Simulation summary

r2SCAN+rVV10 gives the band of the umbrella of CH3 bonded to O (mixed with the antisymmetric deformation of CH3 bonded to O; 3 modes per cell) at the reacting site after the step Si-H* + Si(nPr)(OMe)3 → Si-Si(nPr)(OMe)2* + MeOH on Si(100)-(2×1):H with one H bonded to each Si of every dimer (simulation cell of 1.2 nm²) (remark: not checked against measurements; this method's intensities are noisy on Si and Ge, and weak ones by twofold or more; the product may have lower forms) an infrared intensity per cell for polarization perpendicular to the surface of 1.0 km/mol. r2SCAN+rVV10 predicts that the band of the antisymmetric N-H stretch of weakly hydrogen-bonded NH2 bonded to Si (2 modes per cell) at the reacting site after the step N-H* + Si(nPr)Cl3 → N-Si(nPr)Cl2* + HCl on β-Si3N4(0001) with 6.0 NH2 and 6.0 NH per nm² (1.5 nm² cell) (remark: not checked against measurements; the product may have lower forms) has an infrared intensity per cell for polarization perpendicular to the surface of 21 km/mol. GGA-PBEsol gives the band of the bend of CH bonded to two C and Hf (the 2nd highest in wavenumber of 6 such; one mode per cell) at the reacting site after the step O-H* + HfCp(NMe2)3 → O-Hf(C5H5)(NMe2)2* + HNMe2 on α-cristobalite SiO2(101) with 4.9 single silanols per nm² (1.6 nm² cell) (remark: not checked against measurements; the product may have lower forms; rough, from few k-points) an in-plane IR intensity per cell (x + y) of 0.1 km/mol.